Calculated properties

| compound | symmetry | method | remark | result |
|---|---|---|---|---|
| CoNiCu | No. 156 | MACE-MPA-0 (machine-learned potential) | - | wavenumber of the lowest-lying optical phonon at the Brillouin zone centre (negative if imaginary) 105.2 cm^-1 |
| K3WO4F | No. 215 | HSE06 | doubtful | hole effective mass (harmonic mean over directions) 5.506 m0 |